{"formula": "InSnSe3", "sg": "P-31m", "xc": "rVV10", "DOS within ~0.2 eV of EF [states/eV per atom]": 0.088, "Hill shear modulus [GPa]": 10.25, "Young's modulus (Voigt–Reuss–Hill average) [GPa]": 27.60, "elastic tensor component C11 [GPa]": 76.29, "elastic tensor component C12 [GPa]": 28.94, "elastic tensor component C13 [GPa]": 13.09}